First-principles data

DFT-PBEsol run on Ru transport along the coincidence interface of Cu(111) with β-Si₃N₄(0001), lattices matched 9:1 by surface cells, in-plane rotation 0°, Si₃N₄ lattice strained to fit by -0.3% and -0.3% (remark: the same calculation in r2SCAN missed its lab check; an idealized interface) finished: E_m of the substitutional Ru–Cu vacancy pair along [1̄01] = 1.86 eV, E_m of the substitutional Ru–Cu vacancy pair along [12̄1] = 1.86 eV